crystal  system  theory  remark  log₁₀ of the reaction probability per gas-surface collision at 300 °C, without blocking by the layer
reaction Rh(acac)(cod)* → Rh(acac)* + cod* on Rh(111) precovered with 5.1 H per nm²  1.57 nm² cell, acac: acetylacetonate, cod: 1,5-cyclooctadiene  harmonic transition-state theory on optB88-vdW//rev-vdW-DF2  the same calculation in rev-vdW-DF2 missed its lab check on clean surfaces' barriers; any barrier to entering the layer is left out; only an estimate, as no saddle converged; may be too fast, as any rise to the separated fragments isn't counted  0.0
surface reaction CH3CH2OH_ads → CH2CH2OH_ads + H_ads on Mo(110) with 3.6 × 10¹⁴ cm⁻² of preadsorbed PF3  1.12 nm² of surface per periodic cell  harmonic transition-state theory on optB88-vdW//rev-vdW-DF2  the same calculation in rev-vdW-DF2 missed its lab check on clean surfaces' barriers; any barrier to entering the layer is left out  0.0
Zn(C2H5)2* → Zn(C2H5)* + C2H5* on Ir(111) with 4.8 C2H5/nm² preadsorbed  1.03 nm² of surface per periodic cell  harmonic transition-state theory on optB88-vdW//rev-vdW-DF2  the same calculation in rev-vdW-DF2 missed its lab check on clean surfaces' barriers; may be too fast, as any rise to the separated fragments isn't counted  -0.4
the reaction CH3OH* → CH3O* + H* on Ru(0001) precovered with 5.9 Cl per nm²  1.02 nm² cell  harmonic transition-state theory on rev-vdW-DF2  this method missed its lab check on clean surfaces' barriers; any barrier to entering the layer is left out  -2.8